Ga6Al2PAs7 (P3m1) by GFN1-xTB (tight binding) => elastic stiffness coefficient c44 21.91 GPa, Hill-averaged Poisson ratio 0.275, empirically estimated Vickers hardness 4.440 GPa, longitudinal wave velocity of the polycrystalline aggregate 4.539 km/s, transverse wave speed cT in a polycrystalline solid 2.530 km/s, ΘD (elastic) 294.0 K
ScTi6Nb intermetallic (P-6m2) by MACE-MPA-0 (machine-learned potential) => elastic stiffness coefficient c44 31.47 GPa
ZnHgSeTe (R3m) by MACE-MPA-0 (machine-learned potential) => elastic stiffness coefficient c44 14.73 GPa, Hill-averaged Poisson ratio 0.323, longitudinal wave velocity of the polycrystalline aggregate 3.120 km/s, transverse wave speed cT in a polycrystalline solid 1.594 km/s, ΘD (elastic) 170.7 K
CoAgCu2 intermetallic (R3m) by EAM (force field) => elastic stiffness coefficient c44 28.54 GPa, Hill-averaged Poisson ratio 0.382, longitudinal wave velocity of the polycrystalline aggregate 4.325 km/s, transverse wave speed cT in a polycrystalline solid 1.889 km/s, ΘD (elastic) 268.1 K